Computed values

crystal, space group, case, method, remark, result
LuHCl, R-3m, -, r2SCAN+D3(BJ), -, DOS near E_F (about ±0.2 eV) 0.137 states/eV per atom
VFeCoSi, F-43m, -, PBEsol+SOC, -, DOS near E_F (about ±0.2 eV) 0.559 states/eV per atom; maximum site-projected spin moment 1.034 μB; largest absolute orbital contribution to an atom's magnetic moment 0.024 μB
MgPt5, Cmmm, +1.5% uniaxial strain along [100], HISS, -, DOS near E_F (about ±0.2 eV) 0.459 states/eV per atom
Hf3C2, R-3m, -, PBEsol, -, DOS near E_F (about ±0.2 eV) 0.449 states/eV per atom; free-carrier plasma energy averaged over all directions 3.430 eV; free-carrier plasma energy in the ab plane 3.724 eV; ω_p ∥ c 2.749 eV; mean ρ_0 × λ over crystal directions 18.70 10⁻¹⁶ Ω m²; product of resistivity and electron mean free path in the ab plane 15.97 10⁻¹⁶ Ω m²
Zr2NbCo2, Immm, -, HSE06, -, DOS near E_F (about ±0.2 eV) 0.606 states/eV per atom
CaLiLuIn, F-43m, -, BEEF-vdW, -, DOS near E_F (about ±0.2 eV) 0.619 states/eV per atom; Fermi-surface average of v_F 4.056 10⁵ m/s; shear modulus (VRH average) 25.63 GPa; polycrystalline Young's modulus (Hill) 62.43 GPa; c11 56.83 GPa; c12 26.97 GPa
TaWV2C4, P2/m, -, r2SCAN, -, DOS near E_F (about ±0.2 eV) 0.442 states/eV per atom
ScZnGaSi, Pmmm, -, LDA, -, DOS near E_F (about ±0.2 eV) 0.377 states/eV per atom; Fermi-surface average of v_F 6.790 10⁵ m/s
anti-CdI2-type Ti2O, -, +1% axial strain in the [1-100] direction, PBEsol, -, DOS near E_F (about ±0.2 eV) 0.365 states/eV per atom; Fermi-surface average of v_F 3.636 10⁵ m/s; strain energy 0.979 meV per atom; uniaxial stress (tension positive) 2.672 GPa
TiPtPd2, P4/mmm, -, PBEsol, -, DOS near E_F (about ±0.2 eV) 0.388 states/eV per atom; Fermi-surface average of v_F 2.446 10⁵ m/s; shear modulus (VRH average) 113.7 GPa; polycrystalline Young's modulus (Hill) 292.4 GPa; c11 338.6 GPa; c12 180.1 GPa
BaCu2Al3, P6/mmm, -, PBEsol, -, DOS near E_F (about ±0.2 eV) 0.383 states/eV per atom; shear modulus (VRH average) 44.22 GPa; polycrystalline Young's modulus (Hill) 111.2 GPa; c11 119.7 GPa; c12 48.88 GPa; c13 52.03 GPa
MnCoZn4, P4/mmm, -3% axial strain in the [100] direction, LDA, -, DOS near E_F (about ±0.2 eV) 0.638 states/eV per atom; degree of spin polarisation around E_F -28.71 %; maximum site-projected spin moment 2.465 μB
Ge5Sn3, P-4m2, -, rSCAN, -, DOS near E_F (about ±0.2 eV) 0.054 states/eV per atom
VRu3B, Pm-3m, -, LDA, -, DOS near E_F (about ±0.2 eV) 0.491 states/eV per atom
Nb3Mo3Al2, Pmm2, -, PBEsol, -, DOS near E_F (about ±0.2 eV) 0.924 states/eV per atom; shear modulus (VRH average) 94.17 GPa; polycrystalline Young's modulus (Hill) 244.8 GPa; Poisson's ratio (Voigt–Reuss–Hill average) 0.300; isotropic aggregate V_P 6.377 km s⁻¹; transverse acoustic velocity v_T in polycrystalline form 3.409 km s⁻¹
CuIn4P4Se, R3m, -, HSE06, -, DOS near E_F (about ±0.2 eV) 0.251 states/eV per atom
SrCaAuZn, Amm2, -, HSE12, -, DOS near E_F (about ±0.2 eV) 0.515 states/eV per atom; Fermi-surface average of v_F 5.346 10⁵ m/s
BaAu2Ga, R-3m, constrained to the BaCu2Ga lattice, HSE06, -, DOS near E_F (about ±0.2 eV) 0.364 states/eV per atom; Fermi-surface average of v_F 8.428 10⁵ m/s
Zr4Si2CN, P-3m1, -, HSE06, -, DOS near E_F (about ±0.2 eV) 0.303 states/eV per atom; shear modulus (VRH average) 103.6 GPa; polycrystalline Young's modulus (Hill) 258.9 GPa; c11 275.9 GPa; c12 105.3 GPa; c13 120.7 GPa
MoNi2Ga, P4/mmm, -, WC, -, DOS near E_F (about ±0.2 eV) 0.856 states/eV per atom
Pt7Cu, Fm-3m, -, PBEsol+SOC, doubtful, DOS near E_F (about ±0.2 eV) 1.206 states/eV per atom
ordered Ba0.5Sr0.5PdGa, P-3m1, -, HSE06, -, DOS near E_F (about ±0.2 eV) 0.607 states/eV per atom
CoAgTe4, P2/m, -, BLYP, -, DOS near E_F (about ±0.2 eV) 0.465 states/eV per atom
MoTaN, P4/nmm, -, WC, -, DOS near E_F (about ±0.2 eV) 0.562 states/eV per atom